First-principles data

## film of hexagonal MgTe(10-10) on cubic BaF2(111)
r2SCAN+rVV10 with HSE06 band edges results
VBM of MgTe relative to BaF2: 4.11 eV
CBM of MgTe relative to BaF2: -1.61 eV

## orthorhombic BaMgF4(010) grown on orthorhombic Al2TiO5(010)
r2SCAN+rVV10 results
interface separation energy: 0.628 J/m2
shortest interatomic distance across the interface: 1.81 Å
interface dipole barrier: -1.11 eV

## Zn(0001) coating on anatase-type TiO2(101)
r2SCAN+rVV10 with HSE06 band edges results
Schottky barrier height for electrons: 0.122 eV

## hexagonal Ti(10-11) contact on orthorhombic MgB7(001)
r2SCAN+rVV10 with HSE06 band edges results
remark: this method failed a lab check: a barrier's change between two metals on one substrate
Schottky barrier height for electrons: 0.632 eV
Schottky barrier height for holes: 1.52 eV

## hexagonal AuSn(10-11) grown on hexagonal PtSn(10-11), coincidence cell 2
r2SCAN+rVV10 results
interface separation energy: 2.63 J/m2
shortest interatomic distance across the interface: 2.72 Å
ΔΦ (AuSn relative to PtSn): -0.459 eV

## F-43m NdPdBi(100) on I-4 BPO4(100)
r2SCAN+rVV10 results
interface separation energy: 0.738 J/m2
shortest interatomic distance across the interface: 2.15 Å
interface dipole barrier: -2.00 eV

## cubic ThN(100) contact on cubic CaO(100), coincidence cell 2
r2SCAN+rVV10 with HSE06 band edges results
remark: this method failed a lab check: a barrier's change between two metals on one substrate
Schottky barrier height for electrons: 0.999 eV
Schottky barrier height for holes: 4.31 eV

## Al0.125Ga0.875As/Al0.625Ga0.375As on GaAs(110)
HSE06 + spin-orbit coupling results
CBM of Al0.625Ga0.375As relative to Al0.125Ga0.875As: 0.225 eV
VBM of Al0.125Ga0.875As relative to Al0.625Ga0.375As: 0.287 eV
theoretical band gap of Al0.125Ga0.875As: 1.44 eV
theoretical band gap of Al0.625Ga0.375As: 1.95 eV

## BeTe(110) contacted by RhSi
r2SCAN with HSE06 band edges results
remark: this method failed a lab check: a barrier's change between two contacts on one III–V crystal; this method failed a lab check: a barrier's change between two nitrides or other such compounds on Si or Ge
Schottky barrier height for electrons: 1.85 eV
Schottky barrier height for holes: 0.555 eV

## HfS3/HfSSe heterobilayer
HSE06 with r2SCAN's spin-orbit shift results
theoretical band gap of HfSSe: 1.41 eV
theoretical band gap of HfS3: 1.94 eV

## film of stannite Cu2CdSnTe4(001) on zinc-blende ZnTe(110), coincidence cell 2
r2SCAN+rVV10 with HSE06 band edges results
VBM of Cu2CdSnTe4 relative to ZnTe: 1.05 eV
CBM of Cu2CdSnTe4 relative to ZnTe: -0.472 eV

## Cs2ZrO3 (Cmcm), (1 0 0)-oriented surface
DD-RSH-CAM, as a correction to r2SCAN results
DD-RSH-CAM ionization potential: 5.14 eV
EA (DD-RSH-CAM): -2.03 eV

## Pm-3m Na3OCl(110) on Cmce BaSiN2(010)
r2SCAN+rVV10 with HSE06 band edges results
VBM of Na3OCl relative to BaSiN2: -1.52 eV
CBM of Na3OCl relative to BaSiN2: -2.00 eV

## hexagonal Pt2B(10-10) grown on fcc Al(100), coincidence cell 2
r2SCAN+rVV10 results
interface separation energy: 3.30 J/m2
shortest interatomic distance across the interface: 2.16 Å
ΔΦ (Pt2B relative to Al): 1.16 eV

## MoCoTeO6 in bilayer form
r2SCAN+rVV10 results
remark: this method failed a lab check: normal stiffness
normal stiffness Kn: 116 GPa/nm

## film of tetragonal PdSe(110) on tetragonal AgAlSe2(101)
r2SCAN+rVV10 with HSE06 band edges results
VBM of PdSe relative to AgAlSe2: 0.0786 eV
CBM of PdSe relative to AgAlSe2: -1.33 eV

## rhombohedral Zr3O(0001) grown on cubic LaRu2(111)
r2SCAN+rVV10 results
interface separation energy: 2.96 J/m2
shortest interatomic distance across the interface: 2.50 Å
ΔΦ (Zr3O relative to LaRu2): 1.65 eV

## MgZrO3 (R3c), (01-12) surface
DFT (r2SCAN) results
remark: may be polar
E_surf: 1.89 J/m2

## Na2Sr6Ni (Fm-3m)
DFT (r2SCAN) results
work of adhesion Wad on Mg(0001) (r2SCAN): 0.81 J/m2
r2SCAN interface energy with Mg(0001): 0.09 J/m2
ratio of work of adhesion to work of cohesion for the interface with Mg(0001) (DFT-r2SCAN): 0.667

## NiPd2 (I4/mmm)
DFT (r2SCAN) results
theoretical Eg: 0.00 eV

## film of hexagonal BaAgP(0001) on fluorite CaF2(111)
r2SCAN+rVV10 with HSE06 band edges results
VBM of BaAgP relative to CaF2: 8.72 eV
CBM of BaAgP relative to CaF2: -0.0375 eV

## cubic TaC(100) grown on orthorhombic AlInN2(010) [wurtzite (10-10)]
r2SCAN+rVV10 results
remark: this method failed a lab check: work of separation
interface separation energy: 1.90 J/m2

## Cd0.5625Mg0.4375Se0.6875Te0.3125/In0.1875Al0.8125As0.375Sb0.625 heterostructure (substrate: GaSb(110))
HSE06 + spin-orbit coupling results
remark: this method failed a lab check: barrier for electrons
CBM of In0.1875Al0.8125As0.375Sb0.625 relative to Cd0.5625Mg0.4375Se0.6875Te0.3125: 0.705 eV

## hexagonal BN(0001) grown on scheelite CaWO4(101)
r2SCAN+rVV10 results
interface separation energy: 0.380 J/m2
shortest interatomic distance across the interface: 2.66 Å
interface dipole barrier: -0.238 eV

## P21/c As2S3(010) on R-3m GeSb2Te4(0001)
r2SCAN+rVV10 with HSE06 band edges results
VBM of As2S3 relative to GeSb2Te4: -1.47 eV
CBM of As2S3 relative to GeSb2Te4: 1.01 eV

## P-3m1 Ag2BaS2(0001) on R-3m KDyS2(10-11), fit 3
r2SCAN+rVV10 results
interface separation energy: 0.589 J/m2
shortest interatomic distance across the interface: 2.39 Å
interface dipole barrier: 1.72 eV

## F-43m GaSb(110) on R-3m Sr2NBr(10-14)
r2SCAN+rVV10 results
interface separation energy: 0.606 J/m2
shortest interatomic distance across the interface: 1.87 Å
interface dipole barrier: 1.65 eV

## orthorhombic ScSi(010) grown on cubic AlAs(110)
r2SCAN+rVV10 results
shortest interatomic distance across the interface: 2.55 Å
interface dipole barrier: -1.89 eV

## Mg2ZnO3 (Immm)
DFT (r2SCAN) results
V/N: 9.4 A^3/atom

## film of monoclinic Cu2SiSe3(010) on orthorhombic Ba2ZnAs2(010)
r2SCAN+rVV10 with HSE06 band edges results
VBM of Cu2SiSe3 relative to Ba2ZnAs2: -0.390 eV
CBM of Cu2SiSe3 relative to Ba2ZnAs2: -0.0933 eV

## La2Ni4ZnGe3 (P4mm)
DFT (r2SCAN) results
density ρ: 7.62 g/cc
ΔE vs. competing phases: 45 meV/atom
cohesion energy: 4.55 eV/atom
Fermi-level density of states: 0.75 per eV per atom

## P21/m HfS3(001) on I-42d CuBS2(101)
r2SCAN+rVV10 with HSE06 band edges results
VBM of HfS3 relative to CuBS2: -1.02 eV
CBM of HfS3 relative to CuBS2: -1.82 eV